Calculated properties

Within PBE, hexagonal Pd-Fe-Co compound PdFe2Co (P-6m2) (fixed MnFe2Co cell) is found to have an average distance from each atom to its closest neighbor of 2.391 Å and an average distance from the Pd site to its 12 nearest neighbors of 2.512 Å.
A sheet of CdI2 (+1% biaxial strain in its plane) was studied in r2SCAN, where its average distance from each atom to its closest neighbor equals 3.023 Å, its distance between the outermost atomic planes equals 3.401 Å, its smallest first-neighbour distance of iodine equals 3.023 Å and its distance from I to its farthest first-shell neighbor equals 3.023 Å.
tetragonal CdLi2SiTe4 (I-4) (shear strain of +6.75% between the [100] and [001] directions) was studied in PBE, where its average distance from each atom to its closest neighbor equals 2.638 Å, its smallest first-neighbour distance of tellurium equals 2.533 Å and its distance from Te to its farthest first-shell neighbor equals 2.879 Å.
cubic CaCu3Ti4O12 (calcium copper titanate) (Im-3) (+1.5% biaxial (001) strain at constant perpendicular cell length) was studied in PBE, where its average distance from each atom to its closest neighbor equals 2.027 Å, its smallest first-neighbour distance of calcium equals 2.629 Å and its distance from Ca to its farthest first-shell neighbor equals 2.657 Å.
Sn4S7Se (P3m1) (+2.4% biaxial strain in the (0001) plane, other dimensions held) was studied in PBE+D3(BJ), where its average distance from each atom to its closest neighbor equals 2.624 Å, its smallest first-neighbour distance of selenium equals 2.711 Å and its distance from Se to its farthest first-shell neighbor equals 2.711 Å.
Within PBE, double perovskite FeCrLa2O6 (R-3) (-3% [0001] uniaxial strain, lateral dimensions fixed) (remark: not the ground state) is found to have an average distance from each atom to its closest neighbor of 2.069 Å, a smallest first-neighbour distance of iron of 1.976 Å and a distance from Fe to its farthest first-shell neighbor of 1.976 Å.
hexagonal AlWN2 (aluminum tungsten nitride) (P-6m2) (fixed VWN2 cell) was studied in r2SCAN, where its average distance from each atom to its closest neighbor equals 2.116 Å and its average distance from the Al site to its 6 nearest neighbors equals 2.077 Å.
orthorhombic In3PAsSb (Imm2) (+1.5% biaxial (001) strain at constant perpendicular cell length) was studied in PBE, where its average distance from each atom to its closest neighbor equals 2.702 Å, its smallest first-neighbour distance of arsenic equals 2.709 Å and its distance from As to its farthest first-shell neighbor equals 2.712 Å.
Within PBEsol, cubic Y-Sn compound YSn3 (Fm-3m) (fixed YCd3 cell) is found to have an average distance from each atom to its closest neighbor of 3.052 Å and an average distance from the Sn site to its 8 nearest neighbors of 3.052 Å.
FeCr2S2Se2 (C2/m) (+1.6% biaxial strain in the (001) plane, other dimensions held) was studied in PBE, where its average distance from each atom to its closest neighbor equals 2.462 Å, its smallest first-neighbour distance of selenium equals 2.489 Å and its distance from Se to its farthest first-shell neighbor equals 2.546 Å.
orthorhombic Ni2InSb (nickel indium antimonide) (Pmn21) (shear strain of +5.4% between the [001] and [010] directions) was studied in PBEsol, where its average distance from each atom to its closest neighbor equals 2.557 Å, its smallest first-neighbour distance of indium equals 2.603 Å and its distance from In to its farthest first-shell neighbor equals 2.916 Å.
Within PBEsol, orthorhombic ordered W0.5Mo0.5O3 (Amm2) (shear strain of +2.4% between the [100] and [010] directions) (remark: doubtful) is found to have an average distance from each atom to its closest neighbor of 1.796 Å, a smallest first-neighbour distance of tungsten of 1.793 Å and a distance from W to its farthest first-shell neighbor of 2.101 Å.
Within PBE, GdFePt (Imma) (+2.4% biaxial strain in the (001) plane, other dimensions held) is found to have an average distance from each atom to its closest neighbor of 2.801 Å, a smallest first-neighbour distance of gadolinium of 3.091 Å and a distance from Gd to its farthest first-shell neighbor of 3.380 Å.
Within r2SCAN, monoclinic Ru-Cu-Al compound Ru2CuAl6 (C2/m) (shear strain of +3% between the [010] and [100] directions) is found to have an average distance from each atom to its closest neighbor of 2.549 Å, a smallest first-neighbour distance of aluminum of 2.522 Å and a distance from Al to its farthest first-shell neighbor of 3.179 Å.
Within PBE+D3(BJ), Al4TeSeS2 (P3m1) (+1.5% uniaxial strain along [1-100], other dimensions held) is found to have an average distance from each atom to its closest neighbor of 2.444 Å, a smallest first-neighbour distance of sulfur of 2.370 Å and a distance from S to its farthest first-shell neighbor of 2.383 Å.
Within PBE, trigonal ordered Ga0.5Al0.5 (P-3m1) (+3.6% biaxial (0001) strain at constant perpendicular cell length) is found to have an average distance from each atom to its closest neighbor of 2.923 Å, a smallest first-neighbour distance of aluminum of 2.879 Å and a distance from Al to its farthest first-shell neighbor of 3.025 Å.
Within r2SCAN, tetragonal AgSbSe2 (silver antimony selenide) (P4/mmm) (+1.5% [110] uniaxial strain, lateral dimensions fixed) is found to have an average distance from each atom to its closest neighbor of 2.811 Å, a smallest first-neighbour distance of silver of 2.811 Å and a distance from Ag to its farthest first-shell neighbor of 2.935 Å.
Within r2SCAN, cubic strontium titanate (Pm-3m) (-4.5% biaxial (111) strain at constant perpendicular cell length) is found to have an average distance from each atom to its closest neighbor of 2.044 Å, a smallest first-neighbour distance of strontium of 2.638 Å and a distance from Sr to its farthest first-shell neighbor of 2.722 Å.
Within PBE, SnPbGe2 (P-4m2) (+1.5% uniaxial strain along [100], other dimensions held) is found to have an average distance from each atom to its closest neighbor of 2.738 Å, a smallest first-neighbour distance of tin of 2.720 Å and a distance from Sn to its farthest first-shell neighbor of 2.731 Å.
tetragonal ScYN2 (scandium yttrium nitride) (P4/mmm) (fixed ScInN2 cell) was studied in PBEsol, where its average distance from each atom to its closest neighbor equals 2.275 Å and its average distance from the Y site to its 6 nearest neighbors equals 2.283 Å.
cubic CoGa2O4 (cobalt gallate) (Fd-3m) (+2% [110] uniaxial strain, lateral dimensions fixed) was studied in PBE, where its average distance from each atom to its closest neighbor equals 2.012 Å, its smallest first-neighbour distance of cobalt equals 2.000 Å and its distance from Co to its farthest first-shell neighbor equals 2.016 Å.
Within PBEsol, trigonal Co-Ni-Cu compound Co3Ni4Cu3 (P3m1) (-3% biaxial (0001) strain at constant perpendicular cell length) is found to have an average distance from each atom to its closest neighbor of 2.390 Å, a smallest first-neighbour distance of cobalt of 2.378 Å and a distance from Co to its farthest first-shell neighbor of 2.498 Å.
Co4N (Pm-3m) (+3.38% shear strain between [001] and [110]) was studied in PBE, where its average distance from each atom to its closest neighbor equals 2.014 Å, its smallest first-neighbour distance of nitrogen equals 1.866 Å and its distance from N to its farthest first-shell neighbor equals 1.866 Å.
orthorhombic ordered Hf0.25Ti0.75Si (Pmmm) (shear strain of +6.75% between the [001] and [100] directions) was studied in PBEsol, where its average distance from each atom to its closest neighbor equals 2.539 Å, its smallest first-neighbour distance of silicon equals 2.503 Å and its distance from Si to its farthest first-shell neighbor equals 2.895 Å.